Calculated properties

Pt5S4 (P21/c) was studied in RPBE, where its RPBE adsorption energy of CO equals -0.85 eV.

Within RPBE, the (0001) surface of Bi2InTe4 (R-3m) is found to have a RPBE adsorption energy of CO of -0.01 eV.